AlIn4P2As3 (P1, #1), Ge_In center (site 2 of 4), substitution level 1/12 by HSE06 → calculated widest band gap in the vicinity of the Fermi level 0.705 eV, calculated ε(lowest unoccupied) − ε(highest occupied) 0.000 eV